Simulation summary

Formula & Symmetry & Functional & Result \\
\hline
TiMoRu2 & Fm-3m & GGA-PBEsol & density 10.01 g cm⁻³; energy above the convex hull of competing phases 233 meV atom⁻¹; electronic density of states at the Fermi level N(EF) 1.60 per eV per atom \\
orthorhombic SrLaRh2O6 & Pmn2_1, #31 & r²SCAN & site magnetic moment (max.) 0.27 μB; magnetic polarization J 0.09 T; magnitude of the spin polarization at the Fermi level 98 %; energy of the lowest non-ferromagnetic order relative to the ferromagnetic state 4 meV per magnetic atom \\